First-principles data

crystal & space group & method & remark & formation energy from the elements [eV/atom] & measured \\
\hline
HfMnPdRh & #216 & r2SCAN & - & -0.7 & - \\
PtCu$_2$Al & #216 & BEEF-vdW & - & -0.4 & - \\
ZrAs & R3m & SevenNet-0 (machine-learned potential) & - & -1.1 & - \\
TaNb$_6$Ag & #200 & HSE06 & - & 0.1 & - \\
Sc$_4$Ga$_7$Si & #8 & r2SCAN & - & -0.4 & - \\
Sr2IrZn & Amm2 & LDA & doubtful: it includes the strain energy of another functional's geometry & -0.2 & - \\
Ti2S & P-3m1 & optB88-vdW & - & -1.0 & - \\
Ta$_3$Nb$_2$Rh & #123 & AM05 & - & -0.2 & - \\
AlB$_3$SbAs$_3$ & #8 & r2SCAN & - & 0.1 & - \\
BaAuZnIn & #160 & r2SCAN+rVV10 & doubtful: it includes the strain energy of another functional's geometry & -0.5 & - \\
La$_4$Te$_2$Se$_2$H$_3$F & #8 & r2SCAN & - & -2.0 & - \\
Ir$_3$S$_8$ & #148 & mBEEF & - & -0.3 & - \\
L12 NbRh$_3$ & - & AM05 & - & -0.5 & - \\
Ti$_4$SiN$_3$ & #166 & LDA & doubtful: it includes the strain energy of another functional's geometry & -1.8 & - \\
ordered Ta$_{0.5}$Nb$_{0.5}$N & #174 & r2SCAN & - & -1.4 & - \\
WMo3S4Se2Te2 & P3m1 & r2SCAN+D3(BJ) & - & -0.7 & - \\
CaCuSn & P4/nmm & PET-OMat-S (machine-learned potential) & - & -0.4 & - \\
Na$_2$HOCl & #11 & PBEsol & - & -1.6 & - \\
BaMgAg & #187 & SG4 & - & -0.1 & - \\
BaAl2O4 & P6322 & LDA & - & -3.4 & BaAl2O4 (P63): formation enthalpy = -2327.6 kJ/mol (298 K) \\
CaCu2Si2N & I4/mmm & HSE06 & - & -0.4 & - \\
Ta$_3$W$_5$N$_8$ & #12 & MACE-MPA-0 (machine-learned potential) & - & -0.5 & - \\
HgAlSI & #156 & r2SCAN & - & -0.7 & - \\
Sc2N & R-3m & r2SCAN+D3(BJ) & - & -1.5 & - \\